At the HSE06 level, the chromium cobalt iridium arsenide CrCo6IrAs24 (P-1, triclinic) shows a computed electronic band gap of 0.00 eV.
According to r2SCAN+U+rVV10, FeAsO4 (ferric arsenate) (P-1, triclinic) has a crystal density of 4.15 g/cm³ and a decomposition energy (negative if stable) of 38 meV/atom. Experimentally, FeAsO4 (monoclinic, P21/c) has a density of 4.32 g/cm³ (single crystal, specific gravity).
According to HSE06, Ba8Ta16O24(PTeO3)(PO4)15 (R3, rhombohedral) has a computed band gap in the presence of spin-orbit coupling of 2.69 eV.
According to HSE06, Ca2AuBi intermetallic (P2_1/m, monoclinic) has a computed electronic band gap of 0.76 eV.
According to r2SCAN+rVV10, MnP-type rhodium monoarsenide has a crystal density of 9.56 g/cm³, a decomposition energy (negative if stable) of 14 meV/atom, an atomization energy per atom of 4.98 eV/atom and a D(E_F) of 0.42 per eV per atom. Measurements on RhAs (Pnma) find a density of 9.72 g/cm³ (cherepanovite).
At the r2SCAN+rVV10 level, the calcium cobalt oxide CaCo2O4 (P2/m, monoclinic) shows a formation energy from the elements of -1.92 eV/atom.
At the r2SCAN level, a (111)-oriented surface of Sc2AgZn intermetallic (Fm-3m, cubic) shows a surface energy per unit area of 1.42 J m⁻².
At the r2SCAN+U level, the copper manganese titanium oxide CuMnTiO4 (Imma, orthorhombic) shows an incompressibility of 158 GPa.